Calculated properties

- Ni2Ir2Pt [C2/m, no. 12], wavelength: 633, thickness: 10: DFT-r2SCAN lowest plasma energy ħω_p over all polarisations 2.90 eV, intermediate-to-maximum principal plasma frequency ratio 0.92, power reflection coefficient at 633 nm 77 %, negative of the ratio of the real to the imaginary part of the permittivity at 633 nm 0.75, CIELAB lightness 90, CIE a* 0.00
- K2MgSb [P4/nmm, no. 129]: DFT-r2SCAN lowest plasma energy ħω_p over all polarisations 0.52 eV, intermediate-to-maximum principal plasma frequency ratio 1, flat-surface absorptance averaged over the solar spectrum 74 %, luminous transmittance in daylight (200 nm film) 6 %, negative of the ratio of the real to the imaginary part of the permittivity at 555 nm 0.00, power reflection coefficient at 555 nm 18 %
- PdPt2Al6 [P-3m1, no. 164], wavelength: 532, thickness: 10: DFT-PBEsol lowest plasma energy ħω_p over all polarisations 7.11 eV, intermediate-to-maximum principal plasma frequency ratio 1, width of the transparency window above the lowest plasmon 0.00 eV, power reflection coefficient at 532 nm 80 %, negative of the ratio of the real to the imaginary part of the permittivity at 532 nm 2.77, CIELAB lightness 92
- Na2Nd3Te2Se3 [R3m, no. 160], wavelength: 633, thickness: 10: DFT-r2SCAN lowest plasma energy ħω_p over all polarisations 0.17 eV, intermediate-to-maximum principal plasma frequency ratio 1, power reflection coefficient at 633 nm 18 %, negative of the ratio of the real to the imaginary part of the permittivity at 633 nm 0.00, CIELAB lightness 53, CIE a* -1
- Mg2RhAg [Fm-3m], wavelength: 633, thickness: 10: DFT-PBEsol lowest plasma energy ħω_p over all polarisations 6.57 eV, intermediate-to-maximum principal plasma frequency ratio 1, power reflection coefficient at 633 nm 65 %, negative of the ratio of the real to the imaginary part of the permittivity at 633 nm 0.88, CIELAB lightness 79, CIE a* 8
- Cu3AlS4 [I-42m, no. 121]: DFT-r2SCAN lowest plasma energy ħω_p over all polarisations 3.20 eV, intermediate-to-maximum principal plasma frequency ratio 1, flat-surface absorptance averaged over the solar spectrum 52 %, luminous transmittance in daylight (200 nm film) 17 %, negative of the ratio of the real to the imaginary part of the permittivity at 555 nm 0.00, power reflection coefficient at 555 nm 5 %
- Li5Be12Al12 [I-43m, no. 217], wavelength: 1240, thickness: 10: DFT-r2SCAN lowest plasma energy ħω_p over all polarisations 3.75 eV, intermediate-to-maximum principal plasma frequency ratio 1, power reflection coefficient at 1240 nm 67 %, negative of the ratio of the real to the imaginary part of the permittivity at 1240 nm 0.00, CIELAB lightness 85, CIE a* -1
- Cu7S3Cl4 [P3m1, no. 156]: DFT-r2SCAN lowest plasma energy ħω_p over all polarisations 0.27 eV, intermediate-to-maximum principal plasma frequency ratio 1, flat-surface absorptance averaged over the solar spectrum 63 %, luminous transmittance in daylight (200 nm film) 17 %, negative of the ratio of the real to the imaginary part of the permittivity at 555 nm 0.00, power reflection coefficient at 555 nm 5 %
- CaAuSn [F-43m, no. 216]: DFT-r2SCAN lowest plasma energy ħω_p over all polarisations 4.54 eV, intermediate-to-maximum principal plasma frequency ratio 1, flat-surface absorptance averaged over the solar spectrum 50 %, luminous transmittance in daylight (10 nm film) 34 %, negative of the ratio of the real to the imaginary part of the permittivity at 633 nm 0.00, power reflection coefficient at 633 nm 34 %
- In3Se4 [R-3m], wavelength: 633, thickness: 10: DFT-r2SCAN lowest plasma energy ħω_p over all polarisations 1.32 eV, intermediate-to-maximum principal plasma frequency ratio 1, power reflection coefficient at 633 nm 28 %, negative of the ratio of the real to the imaginary part of the permittivity at 633 nm 0.00, CIELAB lightness 63, CIE a* -4
- Li17Mg5Pd7Ge7Te4 [R3m], wavelength: 633, thickness: 10: r²SCAN+rVV10 lowest plasma energy ħω_p over all polarisations 0.04 eV, intermediate-to-maximum principal plasma frequency ratio 1, width of the transparency window above the lowest plasmon 0.19 eV, power reflection coefficient at 633 nm 36 %, negative of the ratio of the real to the imaginary part of the permittivity at 633 nm 0.54, CIELAB lightness 43
- Li3Ti4O8 [P-4m2, no. 115], wavelength: 555, thickness: 200: DFT-r2SCAN lowest plasma energy ħω_p over all polarisations 0.81 eV, intermediate-to-maximum principal plasma frequency ratio 0.51, width of the transparency window above the lowest plasmon 2.13 eV, power reflection coefficient at 555 nm 9 %, negative of the ratio of the real to the imaginary part of the permittivity at 555 nm 0.00, CIELAB lightness 47
- Sc21Zr6N26 [R-3m, no. 166]: DFT-r2SCAN lowest plasma energy ħω_p over all polarisations 3.67 eV, intermediate-to-maximum principal plasma frequency ratio 0.92, flat-surface absorptance averaged over the solar spectrum 54 %, luminous transmittance in daylight (200 nm film) 12 %, negative of the ratio of the real to the imaginary part of the permittivity at 555 nm 0.00, power reflection coefficient at 555 nm 10 %
- Sc18O4N13H [P4/mmm, no. 123]: DFT-r2SCAN lowest plasma energy ħω_p over all polarisations 3.54 eV, intermediate-to-maximum principal plasma frequency ratio 0.95, flat-surface absorptance averaged over the solar spectrum 50 %, luminous transmittance in daylight (200 nm film) 9 %, negative of the ratio of the real to the imaginary part of the permittivity at 555 nm 0.00, power reflection coefficient at 555 nm 7 %
- LaSm2Th4N7 [R-3m, no. 166]: DFT-r2SCAN lowest plasma energy ħω_p over all polarisations 3.17 eV, intermediate-to-maximum principal plasma frequency ratio 1, flat-surface absorptance averaged over the solar spectrum 42 %, luminous transmittance in daylight (10 nm film) 89 %, negative of the ratio of the real to the imaginary part of the permittivity at 633 nm 1.25, power reflection coefficient at 633 nm 51 %
- LiPo4Te3 [P4/nmm, no. 129]: DFT-r2SCAN lowest plasma energy ħω_p over all polarisations 0.67 eV, intermediate-to-maximum principal plasma frequency ratio 1, flat-surface absorptance averaged over the solar spectrum 14 %, luminous transmittance in daylight (10 nm film) 27 %, negative of the ratio of the real to the imaginary part of the permittivity at 633 nm 1.91, power reflection coefficient at 633 nm 91 %